Task: estimate the HSE06 result for a C atom (bonded to 3 C at 1.51 to 1.53 Å; 0.5 Å from the defect's centre; 3.4 Å into the 4H-SiC from the interface at the C face (000-1) of 4H-SiC) at a Si vacancy (charge +2; 3.9 Å into the 4H-SiC from the interface at the C face (000-1) of 4H-SiC) in a stack of model 4 of SiO₂ on polar 4H-SiC surfaces (remark: one small model of the interface; atoms move off their sites).
Answer: C IAO charge (ground state) 0.19 e